First-principles data

[PBE0] theta-Al₂O₃, Si(Al)-Mg(Al) complex: binding energy Eb (energy released on pairing) for Mg(Al)⁰ + Si(Al)⁺¹ ⇌ (Mg(Al)-Si(Al))⁺¹ = 0.22 eV, binding energy Eb (energy released on pairing) for Mg(Al)⁻¹ + Si(Al)⁺¹ ⇌ (Mg(Al)-Si(Al))⁰ = 0.63 eV, binding energy Eb (energy released on pairing) for Mg(Al)⁻¹ + Si(Al)⁻¹ ⇌ (Mg(Al)-Si(Al))⁻² = -0.03 eV
[r2SCAN+rVV10 with HSE06 band edges] CaAgSbTe₃ [P2₁/m], Sb(Ca): zero-phonon energy for hole capture at a centre of charge 0 = 0.62 eV, E_rel (h⁺ capture at q = 0) = 0.19 eV, average phonon energy for hole capture in charge state 0 = 10 meV, HR factor S, lower limit (h⁺ capture, charge state 0) = 18.1, classical NMP hole-capture barrier (initial charge state 0) = 0.25 eV, luminescence band maximum for radiative capture of a hole by the defect with charge 0 = 0.43 eV
[r2SCAN+rVV10 with HSE06 band edges] AgCuCdSiTe₄ [I4̄], Mg(Cu), in the growth regime where the defect forms most readily: ΔEf(q = +1) with the Fermi energy at the VBM = 0.17 eV, ΔEf(q = 0) with the Fermi energy at the VBM = 1.32 eV
[r2SCAN+U] CeGaO₃ [Pnma]: average volume per atom = 12 Å3/atom